{"formula": "pristine (111) facet of Pd", "case": "ordered monolayer of the thiol C12H26S (R-SH → RS* + ½ H2, R = dodecyl)", "xc": "optB88-vdW on rev-vdW-DF2 geometries", "remark": "not checked against measurements; r2SCAN+rVV10's magnetism here may be an artefact; a small difference, which magnifies errors", "reaction energy per added molecule (on going from 3.81 to 4.36 per nm², negative if favourable) [eV]": -2.4, "reaction energy per added molecule (on going from 4.36 to 5.09 per nm², negative if favourable) [eV]": -1.4}
{"formula": "pristine (0001) facet of Ru", "case": "ordered monolayer of the carboxylic acid C7HF5O2 (R-COOH → RCOO* + ½ H2, R = pentafluorophenyl)", "xc": "optB88-vdW on rev-vdW-DF2 geometries", "remark": "not checked against measurements; a small difference, which magnifies errors", "reaction energy per added molecule (on going from 2.65 to 3.17 per nm², negative if favourable) [eV]": -2.8, "reaction energy per added molecule (on going from 3.17 to 3.97 per nm², negative if favourable) [eV]": -2.6}
{"formula": "bare Ir(111)", "case": "ordered monolayer of C6H6O (R-OH → RO* + ½ H2, R = phenyl)", "xc": "r2SCAN+rVV10 on rev-vdW-DF2 geometries", "remark": "not checked against measurements; a thicker slab probably binds a little more strongly; a small difference, which magnifies errors", "reaction energy per added molecule (on going from 4.49 to 5.24 per nm², negative if favourable) [eV]": 0.2}
{"formula": "bare tetragonal SrTiO3(001), SrO-ended", "case": "ordered monolayer of the amine C18H39N (R-NH2 → RNH2*, R = octadecyl)", "xc": "r2SCAN+rVV10 on rev-vdW-DF2 geometries", "remark": "not checked against measurements; a small difference, which magnifies errors", "reaction energy per added molecule (on going from 3.30 to 4.95 per nm², negative if favourable) [eV]": -2.3}
{"formula": "bare rutile SnO2(110)", "case": "ordered monolayer of the carboxylic acid C12H22O2 (R-COOH → RCOO* + H*, R = undec-10-enyl, H* on a surface anion)", "xc": "optB88-vdW on rev-vdW-DF2 geometries", "remark": "not checked against measurements; sensitive to the slab's thickness; a small difference, which magnifies errors; at one density or more, not every molecule is bonded to the surface; at one density or more, protons moved, so the layer isn't quite the equation's product", "reaction energy per added molecule (on going from 3.11 to 4.66 per nm², negative if favourable) [eV]": -2.2}
{"formula": "pristine (111) facet of Rh", "case": "ordered monolayer of the sulfonic acid C8H18O3S (R-SO3H → RSO3* + ½ H2, R = octyl)", "xc": "r2SCAN+rVV10 on rev-vdW-DF2 geometries", "remark": "not checked against measurements; a small difference, which magnifies errors", "reaction energy per added molecule (on going from 3.22 to 4.02 per nm², negative if favourable) [eV]": -2.3, "reaction energy per added molecule (on going from 4.02 to 4.60 per nm², negative if favourable) [eV]": -2.0}
{"formula": "clean RuAl(110)", "case": "ordered monolayer of the phosphonic acid C12H11O3P (R-PO(OH)2 → RPO3H* + ½ H2, R = biphenyl-4-yl)", "xc": "BEEF-vdW on rev-vdW-DF2 geometries", "remark": "not checked against measurements; r2SCAN+rVV10's magnetism here may be an artefact; a small difference, which magnifies errors", "reaction energy per added molecule (on going from 3.19 to 3.99 per nm², negative if favourable) [eV]": -1.8}
{"formula": "clean GaN(10-10)", "case": "ordered monolayer of the amine C12H27N (R-NH2 → RNH2*, R = dodecyl)", "xc": "rev-vdW-DF2", "remark": "not checked against measurements; a small difference, which magnifies errors; at one density or more, protons moved, so the layer isn't quite the equation's product", "reaction energy per added molecule (on going from 2.43 to 3.04 per nm², negative if favourable) [eV]": -3.9, "reaction energy per added molecule (on going from 3.04 to 4.06 per nm², negative if favourable) [eV]": -2.3}
{"formula": "pristine (0001) facet of Ti", "case": "ordered monolayer of the thiol C6H6S (R-SH → RS* + ½ H2, R = phenyl)", "xc": "optB88-vdW on rev-vdW-DF2 geometries", "remark": "not checked against measurements; r2SCAN+rVV10's magnetism here may be an artefact; a small difference, which magnifies errors; at one density or more, a ring has leant over, and binds through its carbons; at one density or more, a packing with broken molecules is lower, so the layer may not last; at one density or more, without spin, though the layer may be magnetic", "reaction energy per added molecule (on going from 3.37 to 3.85 per nm², negative if favourable) [eV]": -6.9}
{"formula": "bare CoSi2(111), ending in a Si-Co-Si trilayer", "case": "ordered monolayer of the phosphonic acid C6H7O3P (R-PO(OH)2 → RPO3H* + ½ H2, R = phenyl)", "xc": "optB88-vdW on rev-vdW-DF2 geometries", "remark": "not checked against measurements; a small difference, which magnifies errors; at one density or more, a proton has passed between the heads, so the equation gives their average form; at one density or more, includes a rearrangement of the surface", "reaction energy per added molecule (on going from 3.28 to 4.10 per nm², negative if favourable) [eV]": -2.6}
{"formula": "(-111) face of bare monoclinic ZrO2", "case": "ordered monolayer of the phosphonic acid C11H25O4P (R-PO(OH)2 → RPO3H* + H*, R = 11-hydroxyundecyl, H* on a surface anion)", "xc": "optB88-vdW on rev-vdW-DF2 geometries", "remark": "not checked against measurements; a small difference, which magnifies errors; at one density or more, a proton has passed between the heads, so the equation gives their average form; at one density or more, protons moved, so the layer isn't quite the equation's product", "reaction energy per added molecule (on going from 2.25 to 4.51 per nm², negative if favourable) [eV]": -3.4}
{"formula": "clean RuO2(110)", "case": "ordered monolayer of the thiol C8H18S (R-SH → RS* + H*, R = octyl, H* on a surface anion)", "xc": "r2SCAN+rVV10 on rev-vdW-DF2 geometries", "remark": "not checked against measurements; r2SCAN+rVV10's magnetism here may be an artefact; a small difference, which magnifies errors; at one density or more, a packing that reacted further is lower, so the layer may not last; at one density or more, without spin, though the layer may be magnetic", "reaction energy per added molecule (on going from 3.40 to 5.10 per nm², negative if favourable) [eV]": -2.0}
{"formula": "β-Si3N4(0001) surface bearing 6.0 OH and 6.0 NH per square nanometer", "case": "ordered monolayer of the silanetriol C7H10O3Si (O-H* + R-Si(OH)3 → O-Si(OH)2R* + H2O, R = benzyl)", "xc": "r2SCAN+rVV10 on rev-vdW-DF2 geometries", "remark": "not checked against measurements; the silanes aren't cross-linked; the uncoated surface has a lower, rebuilt form; a small difference, which magnifies errors", "reaction energy per added molecule (on going from 2.00 to 4.00 per nm², negative if favourable) [eV]": -0.8}
{"formula": "pristine (111) facet of Au", "case": "ordered monolayer of the amine C12H27N (R-NH2 → RNH2*, R = dodecyl)", "xc": "optB88-vdW on rev-vdW-DF2 geometries", "remark": "not checked against measurements; without the herringbone reconstruction; a small difference, which magnifies errors", "reaction energy per added molecule (on going from 3.92 to 4.58 per nm², negative if favourable) [eV]": -1.6}
{"formula": "bare (0001) surface of θ-TaN ending in an Ta layer", "case": "ordered monolayer of the amine C10H6F17N (R-NH2 → RNH2*, R = 1H,1H,2H,2H-perfluorodecyl)", "xc": "BEEF-vdW on rev-vdW-DF2 geometries", "remark": "not checked against measurements; the uncoated surface has a lower, rebuilt form; a small difference, which magnifies errors", "reaction energy per added molecule (on going from 2.69 to 3.36 per nm², negative if favourable) [eV]": -2.7, "reaction energy per added molecule (on going from 3.36 to 3.84 per nm², negative if favourable) [eV]": -1.4}
{"formula": "Si(111), with one OH on each top Si atom", "case": "ordered monolayer of the aminosilane C16H37NSi (O-H* + R-SiMe2(NMe2) → O-SiMe2R* + HNMe2, R = dodecyl)", "xc": "BEEF-vdW on rev-vdW-DF2 geometries", "remark": "not checked against measurements; a small difference, which magnifies errors; at one density or more, includes a rearrangement of the surface", "reaction energy per added molecule (on going from 2.61 to 3.13 per nm², negative if favourable) [eV]": 1.5}